Simulation summary

Calculations on RuCu8 in I4/mmm with OFR2 (remark: doubtful: it includes the strain energy of another functional's geometry) yield a heat of formation of 0.1 eV atom⁻¹.

Calculations on VIrGa in I4mm, No. 107 with MACE-MPA-0 (machine-learned potential) yield a heat of formation of -0.4 eV atom⁻¹.

With r2SCAN-L, we obtain for Zr3Mn2Pd in P4/mmm, No. 123 a heat of formation of -0.3 eV atom⁻¹.

With LAK, we obtain for LiScCu4 in F-43m (remark: doubtful: it includes the strain energy of another functional's geometry) a heat of formation of -0.1 eV atom⁻¹.

Calculations on SrLaSbS in R3m, No. 160 with TM yield a heat of formation of -1.7 eV atom⁻¹.

With SCAN+rVV10, we obtain for Sn2Si2CGe3 in Cm, No. 8 a heat of formation of 0.3 eV atom⁻¹.

Calculations on CaAg2GaGe in I4mm, No. 107 with HSE06 yield a heat of formation of -0.3 eV atom⁻¹.

With PBEsol+SOC, we obtain for Sn3Si3Ge2 in Cm (remark: doubtful: it includes the strain energy of another functional's geometry) a heat of formation of 0.1 eV atom⁻¹.

Calculations on YbNi4Au in F-43m, No. 216 with MACE-MPA-0 (machine-learned potential) yield a heat of formation of -0.3 eV atom⁻¹.

With LDA, we obtain for InGaBi2O8 in P-1, No. 2 a heat of formation of -1.3 eV atom⁻¹.

Calculations on LaRu2Ga2B in P4/mmm, No. 123 with vdW-DF3-opt1 yield a heat of formation of -0.6 eV atom⁻¹.

With HSE06, we obtain for Fe3Sn2Pb in P-6m2, No. 187 a heat of formation of 0.1 eV atom⁻¹.

Calculations on PdCuS2 in Pmna with HSE06 (remark: doubtful: it includes the strain energy of another functional's geometry) yield a heat of formation of -0.4 eV atom⁻¹.

With PBEsol, we obtain for BaMg2AgGe in I4mm, No. 107 a heat of formation of -0.4 eV atom⁻¹.

Calculations on Hf2SnS5Te in P1 with rVV10 yield a heat of formation of -1.1 eV atom⁻¹.

Calculations on La2Cu in I4/mcm, No. 140 with vdW-DF-cx (remark: doubtful: it relaxed to a cell whose proportions differ from the given one's by over 8%) yield a heat of formation of 0.0 eV atom⁻¹.